r2SCAN predicts that KBO2 (space group R-3c) has a net moment of 0.00 μB/atom.
r2SCAN+rVV10 predicts that lanthanum dititanate (La2Ti2O7) (space group Cmc21) has a net moment of 0.00 μB/atom.
HSE06 gives ZnCd4Se5 (space group I-4) a net moment of 0.00 μB/atom.
r2SCAN+rVV10 predicts that K2Pt2Sn (space group Immm) has a net moment of 0.00 μB/atom.
r2SCAN gives EuRb2F5 (space group Pnma) (remark: the magnetic order is undecided) a net moment of 0.00 μB/atom.
LDA predicts that Y3GeN2 (space group P63/mmc) has a net moment of 0.00 μB/atom.
r2SCAN+rVV10 gives cesium hydrosulfide (CsSH) (space group P21/m) a net moment of 0.00 μB/atom.
r2SCAN predicts that ZrNi3Ga2 (space group P63/mmc) (remark: the magnetic order is undecided) has a net moment of 0.00 μB/atom.
r2SCAN predicts that Ni12VGe3 (space group P4/mmm) has a net moment of 0.00 μB/atom.
r2SCAN gives PbSc2S4 (space group Pnma) a net moment of 0.00 μB/atom.
r2SCAN predicts that Zr3Sb2Se (space group Immm) has a net moment of 0.00 μB/atom.
r2SCAN gives PtSi7O16 (space group C2) a net moment of 0.08 μB/atom.